Computed values

rev-vdW-DF2 run on Al(N(CH3)2) adsorbed on Mo(111) (remark: this method missed its lab check) finished: formation energy taking Al(s), CH4(g), NH3(g) and H2(g) as the reference states = -0.79 eV
hybrid DFT (HSE06) run on near-interface O vacancy in SiO2/Si(110), depth 4.7 Å from interface 2 into amorphous SiO2, site bonded to 2 Si, EF at VBM(Si), relative to gas-phase O2 molecules (remark: one site in one model; not checked against measurements) finished: E_f (q = +2) = 6.99 eV, E_f (q = +1) = 7.59 eV, E_f (q = 0) = 5.09 eV